DFT results

Calculations on moncheite (PtTe$_{2}$) (under uniaxial strain of +1% in the [11-20] direction) with HSE12+SOC yield a density of states within about 0.2 eV of the Fermi level of 0.294 states/eV per atom, a mean Fermi velocity of 5.001 10⁵ m/s, an energy relative to the unstrained cell of 0.999 meV/atom and a uniaxial stress, positive in tension of 1.117 GPa.

Calculations on InRh in P6$_{3}$/mmc, no. 194 (constrained to the PdIn lattice) with PBEsol yield a density of states within about 0.2 eV of the Fermi level of 0.998 states/eV per atom, a Drude plasma energy (mean over directions) of 3.408 eV, a Drude plasma energy (in the basal plane) of 3.549 eV, a Drude plasma energy (along c) of 3.107 eV, a resistivity times mean free path, ρλ (mean over directions) of 17.46 10⁻¹⁶ Ω m² and a resistivity times mean free path, ρλ (in the basal plane) of 17.80 10⁻¹⁶ Ω m².

With mBEEF, we obtain for GaLa$_{3}$Tl$_{2}$ in P-3m1, no. 164 a density of states within about 0.2 eV of the Fermi level of 0.727 states/eV per atom.

With optPBE-vdW, we obtain for Nb7Au in P4/mmm (at 4 GPa) a density of states within about 0.2 eV of the Fermi level of 0.909 states/eV per atom.